With ωB97M-V//ωB97X-D3(BJ), we obtain for gaseous Ti(CF3)4 (name: tetrakis(trifluoromethyl)titanium) a Ti-centred 3d character of the orbital holding the additional electron in the structurally relaxed anion of 92 %, an added-electron orbital character not attributable to occupied free-atom shells (geometry-optimized anion) of 5 % and a r.m.s. radius of the attached electron's orbital in the geometry-optimised anion of 1.1 Å.
With ωB97M-V//ωB97X-D3(BJ), we obtain for gaseous TiCl4(thf) (name: tetrachloro(tetrahydrofuran)titanium) a Ti-centred 3d character of the orbital holding the additional electron in the structurally relaxed anion of 76 %, a Cl-centred 3p character of the orbital holding the additional electron in the structurally relaxed anion of 16 %, an added-electron orbital character not attributable to occupied free-atom shells (geometry-optimized anion) of 7 % and a r.m.s. radius of the attached electron's orbital in the geometry-optimised anion of 1.3 Å.